Computed values

ωB97M-V//ωB97X-D3(BJ) gives the gas-phase dissociative ionization e⁻ + YCl2(OMe) → YCl2 + OCH3⁺ (rearranged) + 2 e⁻ (remark: not checked against measurements) an Eth (thermochemical, 0 K) of 12.23 eV.

r2SCAN-D4//ωB97X-D3(BJ) gives the gas-phase ion-pair formation e⁻ + ZnCl(OiPr) → ZnCl⁻ + OiPr⁺ (rearranged) + e⁻ (remark: not checked against measurements) an Eth (thermochemical, 0 K) of 7.08 eV.